First-principles data

We ran r2SCAN and r2SCAN+rVV10 on ordered MgTe$_{0.2}$Se$_{0.8}$ (I$\bar{4}$m2) and found that its largest Pockels coefficient is 0.33 pm/V, its largest n3r is 3.03 pm/V and its largest n3r over the permittivity along the field is 0.44 pm/V. We ran r2SCAN and r2SCAN+rVV10 on AuAl5Te8 (P-42m) and found that its largest Pockels coefficient is 3.73 pm/V, its largest n3r is 84.1 pm/V and its largest n3r over the permittivity along the field is 7.94 pm/V. We ran r²SCAN on Ge1 O1 Se2 Sr1 (P2$_{1}$2$_{1}$2$_{1}$) and found that its largest Pockels coefficient is 1.01 pm/V, its largest n3r is 9.83 pm/V and its largest n3r over the permittivity along the field is 1.03 pm/V. We ran r2SCAN and r2SCAN+rVV10 on AuCN (P6mm) and found that its largest Pockels coefficient is 1.82 pm/V, its largest n3r is 28.6 pm/V and its largest n3r over the permittivity along the field is 4.12 pm/V. When the lithium phosphide LiP$_{5}$ (Pna2$_{1}$) is calculated with r²SCAN, the largest Pockels coefficient is 1.51 pm/V, the largest n3r is 47.6 pm/V and the largest n3r over the permittivity along the field is 3.94 pm/V. We ran r²SCAN on Ge1 O3 Sr1 (P2$_{1}$2$_{1}$2$_{1}$) and found that its largest Pockels coefficient is 0.65 pm/V, its largest n3r is 3.45 pm/V and its largest n3r over the permittivity along the field is 0.35 pm/V. When H3 N1 Na1 O3 P1 (P6$_{3}$) is calculated with r²SCAN, the largest Pockels coefficient is 2.19 pm/V, the largest n3r is 8.12 pm/V and the largest n3r over the permittivity along the field is 1.59 pm/V. We ran r²SCAN on the titanium ruthenium antimonide Ti$_{2}$Ru$_{3}$Sb$_{2}$ (R3m) and found that its largest Pockels coefficient is 1.11 pm/V, its largest n3r is 130 pm/V and its largest n3r over the permittivity along the field is 2.84 pm/V. We ran r2SCAN and r2SCAN+rVV10 on Ag3 Nb1 Se2 Te2 (Cmm2) and found that its largest Pockels coefficient is 1.17 pm/V, its largest n3r is 18.9 pm/V and its largest n3r over the permittivity along the field is 2.71 pm/V. We ran r2SCAN and r2SCAN+rVV10 on B1 Ba1 S3 (P1) and found that its largest Pockels coefficient is 4.21 pm/V, its largest n3r is 38.3 pm/V and its largest n3r over the permittivity along the field is 3.75 pm/V. We ran r²SCAN on Cd2 Ge1 P4 Sn1 (I$\bar{4}$) and found that its largest Pockels coefficient is 4.69 pm/V, its largest n3r is 167 pm/V and its largest n3r over the permittivity along the field is 12.3 pm/V. We ran r²SCAN on the magnesium cadmium oxide Mg$_{2}$CdO$_{3}$ (Cc) and found that its largest Pockels coefficient is 2.69 pm/V, its largest n3r is 17.5 pm/V and its largest n3r over the permittivity along the field is 2.53 pm/V.